First-principles data

Task: estimate the r²SCAN result for a Li substitutional in alpha-Ge (charge -3, Li relaxed off the site, like an interstitial beside a vacancy) (remark: rough, as its electronic state depends on the k-points; rough, as an atom is too loosely held to be harmonic; sensitive to a small gap between the defect's levels).
Answer: spring constant for stretching between lithium and each of the 2 closest germanium atoms adjacent to it or to its initial position 2.6 eV/Å², radial force constant for the 3rd shortest Li–Ge contact (counting Ge atoms neighbouring Li or its unrelaxed site) 2.5 eV/Å², Li–Ge bond-stretching force constant (4th to 6th closest Ge atoms among the neighbours of Li and of its original site) 1.6 eV/Å², Li–Ge stretching force constant for the 7th nearest Ge among the neighbors of Li and of its initial site 0.5 eV/Å², Li–Ge bond-stretching force constant (8th to 9th closest Ge atoms among the neighbours of Li and of its original site) 0.4 eV/Å² and Li–Ge stretching force constant for the 10th nearest Ge among the neighbors of Li and of its initial site 0.2 eV/Å²